DFT results

## aluminium nitride (AlN), zirconium substitutional on aluminum (Zr_Al), charge 0, spin 1/2, about Cs symmetry, nucleus: N with 3 Al at 1.87 Å and 1 Zr at 2.22 Å, 2.22 Å from the atom with the most spin
hybrid DFT (HSE06) results
a_iso(¹⁴N): -2.74 MHz
axial part b of the ¹⁴N hyperfine interaction (A∥ = a_iso + 2b): 1.58 MHz
¹⁴N NQCC: 0.45 MHz
quadrupolar asymmetry parameter ηQ: 0.41
∫(ρ↑ − ρ↓) dV over the atom's Voronoi cell: 0.053 electrons
spin-up minus spin-down s occupation in the atom's PAW sphere: -0.001 electrons